Crystal; Symmetry; Functional; Remark; Result
cubic NpTe; Fm-3m, No. 225; r²SCAN+rVV10; -; magnetic moment per atom 0.00 μB per atom
ZnF2(100) (P4_2/mnm)/KLuS2(10-11) (R-3m) interface; -; r²SCAN+rVV10; -; "work per unit area to separate the interface into two free surfaces 1.19 J/m^2; smallest cross-interface atomic separation 2.11 Å; dipole-induced potential shift at the interface 2.33 eV"
Pt(100) (Fm-3m)/BaTe(100) (Fm-3m) interface; -; r²SCAN+rVV10; this method failed a lab check: work of separation; work per unit area to separate the interface into two free surfaces 1.81 J/m^2
Ag3Sn(001) (Pmmn)/TiO2(100) (P4_2/mnm) Schottky contact; -; r²SCAN+rVV10 with HSE06 band edges; this method failed a lab check: a barrier's change between two metals on one substrate; "φBn 0.461 eV; φBp 2.91 eV"
In0.4375Al0.5625As/In0.3125Al0.125Ga0.5625Sb on AlAs0.25Sb0.75(110); -; HSE06 with spin–orbit coupling; -; "electron barrier from In0.4375Al0.5625As into In0.3125Al0.125Ga0.5625Sb 0.424 eV; hole barrier from In0.4375Al0.5625As into In0.3125Al0.125Ga0.5625Sb -0.967 eV; calculated band gap Eg of In0.4375Al0.5625As 1.01 eV; calculated band gap Eg of In0.3125Al0.125Ga0.5625Sb 0.471 eV"
Cmc21 MoP2(010) on P63mc AlN(11-20), fit 2; -; r²SCAN+rVV10; this method failed a lab check: work of separation; work per unit area to separate the interface into two free surfaces 1.23 J/m^2
Ca5Ge3 on Si(110); -; r²SCAN with HSE06 band edges; -; "φBn 0.606 eV; φBp 0.513 eV"
MnP-type NiSi; Pnma, No. 62; r2SCAN; -; W_adh with Al(001) (DFT, r²SCAN) 2.21 J/m^2
BeO(10-10) (P6_3mc)/ZnGeN2(100) (Pna2_1) interface; -; r²SCAN+rVV10; -; "work per unit area to separate the interface into two free surfaces 0.926 J/m^2; smallest cross-interface atomic separation 1.78 Å; dipole-induced potential shift at the interface -0.262 eV"
LaOCl(001) (P4/nmm) deposited on Cu3TaSe4(100) (P-43m); -; r²SCAN+rVV10 with HSE06 band edges; -; "hole barrier from LaOCl into Cu3TaSe4 -2.51 eV; electron barrier from Cu3TaSe4 into LaOCl 0.696 eV"
SrO(100) (Fm-3m)/KF(100) (Fm-3m) interface; -; r²SCAN+rVV10; -; "work per unit area to separate the interface into two free surfaces 0.925 J/m^2; smallest cross-interface atomic separation 2.59 Å; dipole-induced potential shift at the interface 0.852 eV"
Fm-3m TiN(100) on R-3 CaSnF6(01-12); -; r²SCAN+rVV10; this method failed a lab check: work of separation; work per unit area to separate the interface into two free surfaces 1.00 J/m^2